DFT results

[r²SCAN + spin-orbit coupling] Zr2Co3Ni4 in Fmmm, No. 69: anisotropy constant K = 1.01 MJ/m³, MCA energy = 0.24 meV per magnetic atom, anisotropy field = 5.7 T, magnetic hardness parameter = 2.54, theoretical limit of the magnetic energy product (BH)_max = 39 kJ/m³
[DFT-HSE06] monoclinic zirconia in P21/c, No. 14, Cl–Sr defect pair (Cl_O–Sr_Zr) (remark: Cl_O–Sr_Zr(+1) is lower with its parts further apart): metastable (+/0) thermodynamic transition level above the valence band edge = 1.35 eV, metastable (+/0) thermodynamic transition level below the conduction band edge = 3.94 eV
[r²SCAN with HSE06 band edges] stannite copper zinc germanium sulfide in I-42m, No. 121, Mn-on-Zn substitution (Mn_Zn), in the growth regime where the defect forms most readily: defect formation energy of the 0 charge state for EF at the valence band edge = 0.00 eV
[DFT-r2SCAN] glassy Bi20.9Ta7.7Hf4.8Zn3.3O63.4 (remark: a learned potential made the glass): dielectric constant κ (static) = 28.477
[DFT-r2SCAN] NbAg2Au8 in C2/m: asymmetry parameter η of the Ag EFG tensor = 0.29
[DFT-r2SCAN] TbPd2Si2 in I4/mmm, No. 139: lowest plasmon energy = 15.24 eV
[DFT-r2SCAN] BaFe4Ti2O11 in C2/c, No. 15: Curie temperature = 331 K
[DFT-r2SCAN] Ta2AuZn in Cmm2, No. 35: electric field gradient Vzz at Au = -7.85 ×10²¹ V/m², asymmetry parameter η of the Au EFG tensor = 0.95, unsigned quadrupole coupling constant (QCC) of Au = 104 MHz, highest-frequency Au NQR line = 59.2 MHz
[HSE06 + spin-orbit coupling] melilite-type La2Be2GeO7, electron carriers: max. power factor/τ (T = 300 K) = 3.0 ×10¹⁰ W/(m K² s), max. power factor/τ (T = 600 K) = 7.9 ×10¹⁰ W/(m K² s), max. power factor/τ (T = 900 K) = 14 ×10¹⁰ W/(m K² s)
[r²SCAN + spin-orbit coupling] ZrS3 in Cmcm (remark: The undoped crystal's own electrons and holes change the coefficient by 10 μV/K or more up to 10¹⁸ per cm³ at 900 K, and the second set's often at heavier doping and lower temperature too. Those values hang on the gap, and on giving electrons and holes the same relaxation time. r2SCAN usually makes a gap too narrow. HSE06 gives these bands a gap of 1.82 eV): intrinsic electrical conductivity divided by the relaxation time at 600 K = 3.3e-05 ×10¹⁸ per Ω m s
[r²SCAN with HSE06 band edges] Hf2N2Se in P63/mmc, No. 194, Nb-on-Hf substitution (Nb_Hf), in the growth regime where the defect forms most readily: defect formation energy of the +1 charge state for EF at the valence band edge = -0.59 eV, defect formation energy of the 0 charge state for EF at the valence band edge = 0.86 eV
[r²SCAN + spin-orbit coupling] Cr2TiTe4 in C2/m, No. 12: anisotropy constant K = 0.64 MJ/m³, MCA energy = 0.23 meV per magnetic atom, anisotropy field = 3.0 T, magnetic hardness parameter = 1.67, theoretical limit of the magnetic energy product (BH)_max = 57 kJ/m³
[DFT-r2SCAN] SrPO3F (strontium monofluorophosphate) in P21/c, No. 14, temp. 600 K: median phonon MFP for thermal transport = 4.3 nm, median heat-carrier lifetime = 1.7 ps
[DFT-HSE06] Ba4LuMn3O12 in R-3m: calculated band gap = 0.21 eV
[DFT-r2SCAN] LiPuNS in R-3m, No. 166: nitrogen site moment = -0.25 μB, sulfur site moment = -0.03 μB
[DFT-r2SCAN] Sr6Au2N in P21/c, No. 14: electric field gradient Vzz at Au = 12.5 ×10²¹ V/m², asymmetry parameter η of the Au EFG tensor = 0.32, unsigned quadrupole coupling constant (QCC) of Au = 166 MHz, highest-frequency Au NQR line = 84.3 MHz